At the B2GP-PLYP-D3(BJ)//ωB97X-D3(BJ) level, the gas-phase dissociative electron attachment e⁻ + In(acac)3 → In(acac)2 + acac⁻ (acac: acetylacetonato) (remark: not checked against measurements) shows a thermodynamic threshold (T = 0 K) of 1.20 eV.
According to PBE0-D3(BJ)//ωB97X-D3(BJ), the gas-phase dissociative ionization e⁻ + ZrCl(OH)2 → ZrCl(OH) + OH⁺ + 2 e⁻ (remark: not checked against measurements; a ground state's spin is unsure) has a thermodynamic threshold (T = 0 K) of 18.49 eV.